- c-Si, Au_Si, charge 0, spin 1/2, about C1 symmetry, nucleus: Si with 3 Si at 2.33 to 2.38 Å and 1 Au at 2.44 Å, 3.97 Å from the atom with the most spin: DFT-HSE06 (remark: not the lowest state that a search found; the ground state is unsure; the isotropic part lacks core polarization) ²⁹Si a_iso -75.2 MHz, anisotropic HF interaction constant b for ²⁹Si (defined by A∥ = a + 2b) -21.7 MHz